DFT results

## hexagonal GeO2, N_{O}–Y_{Ge} pair, Q = 0, S = 1, ~C1
r2SCAN on HSE06 geometries results
remark: such values missed their lab check; not corrected for spin contamination; values under 150 MHz may be the supercell's
spin-spin contribution to the zero-field splitting D: 52566 MHz
magnitude of the spin-spin contribution to the fine-structure parameter E: 98 MHz

## a-HfO2/a-InGa3Zn2O8 stack, model's only O atom bonded to three Hf and one Ga in the amorphous HfO2 in a stack
PBEsol on HSE06 geometries results
remark: atoms' shifts narrowly missed their lab check; one small model of the interface
oxygen 1s core-level binding-energy shift (initial state) from the average over the amorphous HfO2 interior: 0.72 eV

## the reaction CH3NH2* → CH2NH2* + H* on Al/Cu-terminated η2-CuAl(001) (axes b < c < a)
optB88-vdW//rev-vdW-DF2 results
remark: not checked against measurements
reaction energy with each species adsorbed separately: -0.19 eV

## GaN, Sn_{Ga}–Va_{Ga} pair, charge +1, spin 3/2, about Cs symmetry, nucleus: N with 3 Ga at 1.93 to 1.95 Å, 3.63 Å from the atom with the most spin
PBEsol on HSE06 geometries results
remark: the ground state is unsure
isotropic part of the nitrogen-14 hyperfine tensor: 7.71 MHz
¹⁴N anisotropic hyperfine constant b (A∥ = a + 2b): 9.96 MHz
¹⁴N nuclear quadrupole coupling constant: 2.60 MHz
integrated spin magnetization in the atom's Voronoi volume: 0.670 electrons

## third saddle point on the path by which the HF2⁻ anion cleaves the Si–N bond of the silicon nitride model compound SiF3-NHSi(NH2)3 in water, 3 further explicit waters, etchant at 1 mol/L, associative path; at this point: H transfer
ωB97M-V/SMD//B3LYP-D4 results
WBI(Si–N_leaving): 0.46
IAO atomic charge at the Si centre: 1.98 e
IAO partial charge of the leaving nitrogen atom: -1.03 e

## CH3N(CH3)CH2CH2NCH3* → CH3N(CH3)CH2CH2NCH2* + H* on the Al-terminated NiAl(100) surface
harmonic transition-state theory on r2SCAN+rVV10//rev-vdW-DF2 results
remark: the same calculation in rev-vdW-DF2 missed its lab check on barriers; the barrier may be too low, as DFT didn't follow the whole path
base-10 logarithm of the forward reaction rate constant in s⁻¹ at 200 °C: 3.6
base-10 logarithm of the forward reaction rate constant in s⁻¹ at 300 °C: 5.2
base-10 logarithm of the forward reaction rate constant in s⁻¹ at 400 °C: 6.4
log10(k_rev/s⁻¹) at 300 °C, per site at unit coverages: -0.1

## the reaction H2O* → OH* + H* on Mo(110) precovered with 1.1 PhMe per nm², 1.75 nm² cell
harmonic transition-state theory on rev-vdW-DF2 results
remark: this method missed its lab check on clean surfaces' barriers
base-10 logarithm of the forward reaction rate constant in s⁻¹ at 200 °C: 9.8
base-10 logarithm of the forward reaction rate constant in s⁻¹ at 300 °C: 10.2
base-10 logarithm of the forward reaction rate constant in s⁻¹ at 400 °C: 10.5
log10(k_rev/s⁻¹) at 300 °C, per site at unit coverages: -2.1

## dissociation of adsorbed HCOOH into adsorbed CHOH and O on the Rh(111) surface precovered with 1.9 MeCp ligands per nm², cell cross-section 1.57 nm^2
rev-vdW-DF2 results
remark: this method missed its lab check on clean surfaces' barriers
forward barrier Ea,fwd, referenced to the adsorbed reactant: 0.93 eV
ETS − E(separately adsorbed products): 0.84 eV
transition-state energy referenced to the vapor-phase reactant: 0.30 eV